Formula; Space group; System; Theory; Result
AgGa₂S₅Sb; -; two-dimensional crystal, biaxial in-plane strain ε = +1%; DFT (PBEsol); "E_strain 1.001 meV/atom; average in-plane stress (tensile positive) 1.422 N/m"
WS2; -; sheet, +1% biaxial strain in its plane; GFN1-xTB (tight binding); "E_strain 2.534 meV/atom; average in-plane stress (tensile positive) 1.340 N/m"
Al₃As₂InP₂; P3m1, no. 156; -1.5% strain applied along the [112̄0] axis; PET-OMAD-S (machine-learned potential); "E_strain 1.588 meV/atom; uniaxial stress σ (positive in tension) -1.471 GPa"
MgSSeZn; R3m, no. 160; (101̄0) in-plane biaxial strain of -1%; CHGNet 0.3.0+D3(BJ) (machine-learned potential); "E_strain 0.645 meV/atom; average in-plane normal stress (+ tensile, − compressive) -0.466 GPa"
36H-CSi; P3m1, no. 156; (0001) in-plane biaxial strain of -0.75%; CHGNet 0.3.0 (machine-learned potential); "E_strain 1.035 meV/atom; average in-plane normal stress (+ tensile, − compressive) -2.178 GPa"
Hg₂S₅Se₂Zn₅; R3m, no. 160; +1.6% (0001) biaxial strain, out-of-plane dimension fixed; Stillinger-Weber (force field); "E_strain 6.275 meV/atom; average in-plane normal stress (+ tensile, − compressive) 2.784 GPa"
BaFeO₆Sc₂; R3̄, no. 148; [0001], [11̄00] shear strain component = +2.25%; CHGNet 0.3.0 (machine-learned potential); "E_strain 0.497 meV/atom; shear stress component 0.400 GPa"
Ni₂Si₂Zr; I4/mmm, no. 139; [100], [001] shear strain component = +2.25%; MACE-MPA-0 (machine-learned potential); "E_strain 2.190 meV/atom; shear stress component 2.263 GPa"